tetragonal ZnSrAsF in P4/nmm by DFT (PBEsol) => cell volume per atom 19 Å³/atom
(10-11)-oriented trigonal RhRu surface in P-3m1, film thickness 9.0 Å by DFT (PBEsol) => WF 4.8 eV
monoclinic Cd8S2Se5Te in Cm, sulfur-site nitrogen (N_S) (site 2 of 2), 1-in-4 replacement by DFT (r2SCAN) => calculated maximum gap around the Fermi energy 0.817 eV, calculated gap between the highest occupied and lowest unoccupied levels 0.000 eV
Zr4NS, (110) slab, t_film ≈ 8 Å, surface ∥ parent {100}_tet, O replacing the outermost S by hybrid DFT (HSE06) => calculated VBM–CBM gap 0.0 eV
hexagonal KAs4O6Br in P6/mmm, neutral native potassium interstitial (K_i), 36-atom cell, chemical potentials of the pure elements by MACE-MPA-0+D3(BJ) (machine-learned potential) => energy of formation -1.4 eV
monoclinic AgLa2Si in P2_1/m, neutral native silicon interstitial (Si_i), 32-atom cell, chemical potentials of the pure elements by r²SCAN+SOC (remark: doubtful: it includes the strain energy of another functional's geometry) => energy of formation -0.2 eV
(11-20)-oriented trigonal Al3Cu2Co surface in P3m1, film thickness 6.8 Å by DFT (PBEsol) => calculated VBM–CBM gap 0.0 eV
monoclinic Lu3Y2LaN6 in C2/m by DFT (PBEsol) (remark: doubtful: the cell and its end members may not have kept one structure) => E_mix (ref. LaY5N6 and LaLu5N6, both C2/m) 7.981 meV atom⁻¹